Computed values

Formula  Symmetry  Functional  Average volume per atom [Å3/atom]
B2O6PbZr  R-3  r²SCAN  12.4